DFT results

DFT-r2SCAN predicts that a neutral copper interstitial defect in InGaAsSb (P-4m2) (32-atom host supercell) has a max. displacement of host atoms of 0.174 angstrom.
PET-OMat-S (machine-learned potential) predicts that the (100) face of FeCo8 (I4/mmm) (t_film = 11.1 Å) has a surface energy per unit area of 2.5 J/m².
DFT-PBEsol predicts that Ti3Pd3Ge2Si (P-62m) has a formation energy of -0.8 eV/atom.
WC predicts that Hf8B5C3 (I4/mmm) has an electronic DOS in a window of about ±0.4 eV centered on the Fermi energy of 0.404 states/eV per atom.
DFT-r2SCAN predicts that SrCaLa2In4 (R3m) has a lattice parameter a of 11.18 angstrom and a unit-cell edge length c of 27.46 angstrom.
PBE0 predicts that Cs3Rb2CuBiSb (R3m) has a calculated bandgap energy of 1.8 eV.
DFT-HSE06 predicts that a neutral lutetium vacancy in LuBiO4 (C2/c) (24-atom host supercell) has a calculated largest E_g near the Fermi energy of 1.442 eV, a calculated energy separation between the highest filled and lowest empty states of 1.442 eV, a total spin moment m_s of the cell of 3 μB and a maximum local spin moment of 0.853 μB.
vdW-DF-C09 predicts that neutral interstitial manganese in MgMnCo3O8 (C2) (26-atom host supercell) has a total spin moment m_s of the cell of 10.94 μB and a maximum local spin moment of 3.484 μB.
v2-sregTM gives the (101) surface of FeRh2Al3 (P4/mmm) (8.3 Å film) a work function φ of 4.2 eV.
TPSS predicts that a 2D form of SnTeS4 (Pmn21) (4-layer) has a harmonic average of the effective mass of holes over crystal directions of 0.562 m_0.
DFT-r2SCAN gives the (100) face of hafnium(IV) oxide (HfO2) (C2/m) (t_film = 5.2 Å) an average nearest-neighbor distance of 1.970 angstrom, a separation of the film's two opposite outermost atomic planes of 4.358 angstrom and a minimum nearest-neighbour distance of 1.931 angstrom.
PET-OMat-S (machine-learned potential) predicts that the (110) face of Co3Ga2Al (P4/mmm) (t_film = 6.0 Å) has a surface energy per unit area of 1.6 J/m².
N12 gives the (010) face of In4Sn5 (C2/m) (t_film = 9.6 Å) (remark: doubtful) an electronic DOS in a window of about ±0.2 eV centered on the Fermi energy of 0.438 states/eV per atom.
DFT-PBEsol predicts that the (11-20) face of CaAlSiH (P3m1) (t_film = 6.2 Å) has a calculated bandgap energy of 0.0 eV.
PET-OMat-S (machine-learned potential) gives a neutral arsenic vacancy in Sc5As3 (P63/mcm) (32-atom cell, As-rich growth conditions) an energy of formation of 4.0 eV.
LDA (VWN) gives Ti2FeAl3 (P63/mmc) an electronic DOS in a window of about ±0.4 eV centered on the Fermi energy of 1.051 states/eV per atom and a maximum local spin moment of 0.000 μB.